DFT results

With DFT-r2SCAN, we obtain for a (111)-oriented tetragonal SnGa₂MgN₄ surface (I4̄2m) (remark: may be polar) a specific surface energy of 1.90 J/m2.
Calculations on a (310)-oriented tetragonal Sc₅SbTe₄ surface (I4/m) with DFT-r2SCAN yield a specific surface energy of 0.45 J/m2.
With DFT-r2SCAN, we obtain for a (112̄1)-oriented hexagonal Al₉Ni₂Sr surface (P6/mmm) (NM calculation) a specific surface energy of 1.09 J/m2.
With DFT-r2SCAN, we obtain for a (201)-oriented orthorhombic OsScB₂ surface (Pnma) a specific surface energy of 2.60 J/m2.
Calculations on a (110)-oriented monoclinic Ta₄Cu₂O₁₁ surface (C2/c) with DFT-r2SCAN yield a specific surface energy of 1.19 J/m2.
With r2SCAN+U, we obtain for a (112̄0)-oriented rhombohedral NiMgLa₂O₆ surface (R3̄) (NM calculation) a specific surface energy of 1.39 J/m2.
With DFT-r2SCAN, we obtain for a (001)-oriented tetragonal ZnNaSb surface (P4/nmm) a specific surface energy of 0.22 J/m2.
Calculations on a (011)-oriented monoclinic MnLaSrSbO₆ surface (Pc) with DFT-r2SCAN (remark: may be polar) yield a specific surface energy of 1.26 J/m2.
Calculations on a (111)-oriented tetragonal In₂TiMg surface (P4/mmm) with r2SCAN+rVV10 yield a specific surface energy of 1.08 J/m2.
Calculations on a (001)-oriented orthorhombic MoTa₂Ti surface (Immm) with DFT-r2SCAN yield a specific surface energy of 2.62 J/m2.
Calculations on a (203̄)-oriented monoclinic Sc₅O₇ surface (C2/m) with DFT-PBEsol yield a specific surface energy of 1.22 J/m2.
With DFT-r2SCAN, we obtain for the (332) surface of Ta4GaSi (I422) a specific surface energy of 2.67 J/m2.